Computed values

BaGa2Ge2 (No. 63) was studied in r²SCAN, where its reflectance (450 nm) equals 58 %, its reflectance (550 nm) equals 54 %, its reflectance (633 nm) equals 56 % and its reflectance (650 nm) equals 56 %.
B2Ni7Sr3 (No. 166) was studied in r²SCAN, where its reflectance (450 nm) equals 45 %, its reflectance (550 nm) equals 52 %, its reflectance (633 nm) equals 55 % and its reflectance (650 nm) equals 56 %.